First-principles data

crystal & symmetry & measured & theory & remark & formation enthalpy [eV per atom] \\
\hline
rutile-type ZrO$_{2}$ & - & ZrO2 (phase not stated): formation enthalpy = -258.2 kcal/mol (298 K) & PBE & - & -3.38 \\
Ga$_{2}$AlNP$_{2}$ & P3m1, #156 & - & PBE & doubtful: it includes the strain energy of another functional's geometry & -0.26 \\
Y$_{3}$Sc$_{2}$AlN$_{6}$ & P2/m, #10 & - & LAK & doubtful: it includes the strain energy of another functional's geometry & -1.64 \\
Hf2CuZnSi4 & P-4m2 & - & rSCAN & doubtful: it includes the strain energy of another functional's geometry & -0.45 \\
SnSiO$_{4}$ & C2/m, #12 & - & PBEsol & - & -2.14 \\
MnAu$_{3}$ & Cmmm, #65 & - & PBEsol & not the ground state & 0.05 \\
TiTaSi$_{4}$ & Amm2, #38 & - & r2SCAN & doubtful: it includes the strain energy of another functional's geometry & -0.40 \\
C15 HfV$_{2}$ & - & - & r2SCAN & - & 0.06 \\